{"formula": "Ba3 O9 Ti1 W1 Zn1", "sg": "P6₃mc", "case": "(101̄0) surface plane", "xc": "band alignment (HSE06, as a correction to r2SCAN)", "remark": "about 1.4 eV more on a face of like energy", "HSE06 hole injection barrier from InP [eV]": -0.06, "minimum carrier injection barrier from InP at the lowest-energy surface in HSE06 [eV]": -0.06}
{"formula": "distorted infinite-layer CaFeO₂", "case": "(110) surface plane", "xc": "band alignment (HSE06, as a correction to r2SCAN)", "remark": "about 2.1 eV less on a face of like energy", "HSE06 hole injection barrier from InP [eV]": 0.27, "minimum carrier injection barrier from InP at the lowest-energy surface in HSE06 [eV]": 0.27}